Crystal, Space group, System, Theory, Remark, Result
Si(OEt)4 adsorbed on bare GaN(10-10), -, "coverage 0.55 per nm², intact", rev-vdW-DF2//r2SCAN+rVV10, "not checked against measurements; partly dissociated, with a bond stretched by over 18%", adsorption energy (negative if bound) -3.10 eV
"gallium zinc oxide (amorphous, 2 Ga per 1 Zn)", -, "O atom (of a hydroxyl; neighbours Ga at 1.89 Å (which has 5 O), Zn at 1.95 Å (4 O); H at 0.968 Å; 0.97 Å from the defect) at interstitial H (charge +1; as a hydroxyl; nearest metals Zn at 2.4 Å, Ga at 2.4 Å, Ga at 2.6 Å, Zn at 2.6 Å and Ga at 2.8 Å)", LAK with a full core hole on r2SCAN geometries, such values missed their lab check; a learned potential made the glass; includes a lasting rearrangement of the glass, shift of the onset of the O K-edge absorption (relative to the same atom without the defect) 2.14 eV; shift of the centroid of the O K-edge absorption (relative to the same atom without the defect) 0.82 eV
amorphous-phase Sc2O3, -, "one He atom, at one cell's lowest site, centred 2.1 Å from the nearest atom of the undisturbed glass, closest contact He to Sc 2.14 Å", r2SCAN on r2SCAN+rVV10 geometries, not checked against measurements; a learned potential made the glass, "solution energy (from the free gas, negative if bound) 0.59 eV"
amorphous In-Ga-Zn-O (In:Ga:Zn = 2:1:2), -, "O atom (bonded to 2 In, 1 Ga and 1 Zn; to 2 In and 1 Ga without the defect; 2.00 Å from the defect) at an O vacancy (charge +2; the missing O was bonded to 2 In, 1 Ga and 1 Zn; nearest metals Ga at 1.6 Å, Zn at 2.1 Å, In at 2.6 Å, In at 2.8 Å and Zn at 3.4 Å)", HSE06 on r2SCAN geometries, such values missed their lab check; a learned potential made the glass, quadrupole coupling C_Q of ¹⁷O 4.31 MHz
α-quartz SiO2(10-10) with 7.6 × 10¹⁴ vicinal silanols cm⁻², -, "etch step (*O)3Si(OH) + H2O(g) + H2O(g) → (*O)2Si(OH)2 + *OH + H2O(g) (H2O breaking the Si-O back bond, with a second H2O as the proton's relay), 1.31 nm² cell", RPBE//r2SCAN+rVV10, r2SCAN+rVV10 missed its lab check on barriers; a lower path may exist, activation barrier (from the adsorbed state) 3.01 eV; transition-state energy (relative to the separated reactants) 2.53 eV; reverse barrier (from the adsorbed products) 0.33 eV
"initially bare bixbyite Y2O3(111), after replacing 6.2 O per nm² by S", -, "reaction O(surface) + H2S(g) → S(surface) + H2O(g), 1.94 nm² cell", HSE06//r2SCAN+rVV10, "not checked against measurements; a rebuilt layer, which a real surface needn't reach", mean reaction energy (from zero up to this coverage) 0.02 eV; mean reaction energy (from 4.6 per nm² up to this coverage) 0.18 eV
diamond-cubic Ge, Fd-3m, "Fe on Ge's site, at the measured lattice, charge -2, spin 2, about D2d symmetry, nucleus: Ge with 4 Ge at 2.43 to 2.46 Å, 4.01 Å from the atom with the most spin, mean of 4 alike", PBEsol on HSE06 geometries, another electronic state than HSE06's; the isotropic part lacks core polarization, isotropic ⁷³Ge hyperfine coupling a -5.30 MHz; axial ⁷³Ge hyperfine coupling b (A∥ = a + 2b) -0.33 MHz
MgO, Fm-3m, "Os on Mg's site, charge 0", r2SCAN, such values missed their lab check, initial-state O 1s binding-energy shift from the perfect crystal (mean over 6 atoms 2.2 Å from the defect's centre) 0.47 eV
bare Ru(0001) surface, -, "one impact of a neutral 5 eV Cl atom, incident along the normal, aimed at a point 0.1 Å from the highest Ru atom, on a line that passes 0.10 Å from Ru at the top and 1.48 Å from Ru 2.0 Å below the top, slab at 0 K, depths below the host's highest atom, negative above it", r2SCAN molecular dynamics, "one trajectory, not a mean", kinetic energy of the slab (at 1.3 fs) 0.00 eV; kinetic energy of the slab (at 11.4 fs) 0.01 eV; kinetic energy of the slab (at 20.8 fs) 0.02 eV; kinetic energy of the slab (at 32.2 fs) 1.67 eV; kinetic energy of the slab (at 38.4 fs) 4.55 eV; kinetic energy of the slab (at 55.9 fs) 2.01 eV
beta-Si3N4, P63/m, "Si on N's site next to Ti on Si's site, charge 0, spin 1/2, on the N site with 3 Si at a mean 1.73 Å, about Cs symmetry, nucleus: Si with 4 N at 1.71 to 1.75 Å, 3.48 Å from the atom with the most spin, mean of 2 alike", HSE06, the isotropic part lacks core polarization, isotropic ²⁹Si hyperfine coupling a -12.6 MHz; axial ²⁹Si hyperfine coupling b (A∥ = a + 2b) -0.86 MHz
single Re atom on suspended h-BN monolayer containing one Stone-Wales (5-7-7-5) defect, -, "where it lands from above, in a periodic sheet of 72 atoms", HSE06+rVV10 on r2SCAN+rVV10 geometries, -, highest filled level relative to the vacuum (on the atom's side) -4.82 eV; lowest empty level relative to the vacuum (on the atom's side) -2.48 eV
reaction Co(EtCp)2* → Co(EtCp)* + (EtCp)* on Si-terminated CoSi2(111) precovered with 16.1 Si per nm², -, 1.49 nm² cell, RPBE//rev-vdW-DF2, DFT didn't follow the whole path, activation barrier from the adsorbed reactant 1.89 eV; energy of the transition state relative to the gas-phase reactant 1.50 eV
EtOH adsorbed on bare 4H-SiC(11-20), -, "coverage 0.93 per nm², intact", RPBE-D3//r2SCAN+rVV10, "the same calculation in r2SCAN+rVV10 missed its lab check; at best metastable, as a reacted form is lower in r2SCAN+rVV10", adsorption energy (negative if bound) -1.57 eV
gas-phase MoO2I2 + CH3CH(CH3)OH ⟶ MoO2(CH3CH(CH3)O)I + HI, -, -, transition-state theory with Eckart tunneling on PBE0-D3(BJ)//ωB97X-D3(BJ), the same calculation in ωB97M-V missed its lab check on rates, "log10 of the rate constant in cm³ molecule⁻¹ s⁻¹ (100 °C, high-pressure limit) -19.4; log10 of the rate constant in cm³ molecule⁻¹ s⁻¹ (200 °C, high-pressure limit) -18.7; log10 of the rate constant in cm³ molecule⁻¹ s⁻¹ (300 °C, high-pressure limit) -18.1; log10 of the rate constant in cm³ molecule⁻¹ s⁻¹ (400 °C, high-pressure limit) -17.7"
Ti3AlC(001)/a-HfO2/Ti3AlC(001) MIM structure, -, Al atom (bonded to 1 N at 2.07 Å and 5 Ti at 2.65 to 3.00 Å; bonded to the added N; in the electrode's outer plane) at interstitial N (0.3 Å outside the electrode's outer plane) in a stack, r2SCAN, one small model of the interface; the stack's own moments are left out, Bader charge of Al (ground state) -0.44 e
A-lanthanum sesquioxide, -, "Y_{La}–Y_{La} complex, charge -1, spin 1/2, about C1 symmetry, nucleus: La with 7 O at 2.31 to 2.77 Å, 6.65 Å from the atom with the most spin", PBEsol on HSE06 geometries, the defect's images may have set the spin's place, net spin on the atom (in its Voronoi cell) 0.008 electrons